Calculated properties

DFT (LDA) predicts that K2ZrO3 in Pnma has an electron band mass of 0.52 m₀. DFT-PBEsol gives HfTi2NbN4 in P4mm (+1.5% biaxial strain in the (100) plane, other dimensions held) a calculated VBM–CBM gap of 0.0 eV. DFT-PBEsol predicts that a nanosheet of C has a work function of 4.3 eV. DFT-HSE06 predicts that ZrTaF6 in I4/mmm has a calculated VBM–CBM gap of 0.0 eV. DFT-r2SCAN gives ordered AlAs0.75Sb0.25 in R3m a directional harmonic mean hole mass ⟨1/mh*⟩⁻¹ of 0.277 m₀. PBE+D3 gives Cs6AuCuO2 in P-6m2 (remark: doubtful: it includes the strain energy of another functional's geometry) a formation energy per atom of -0.5 eV atom⁻¹. MACE-MPA-0 (machine-learned potential) predicts that MoMnCdAl9 in P-6m2 (remark: doubtful: it relaxed to a cell whose proportions differ from the given one's by over 8%) has a formation energy per atom of 0.0 eV atom⁻¹. MACE-MPA-0+D3(BJ) (machine-learned potential) gives PtSSe in P63mc a V/N of 20 Å3/atom.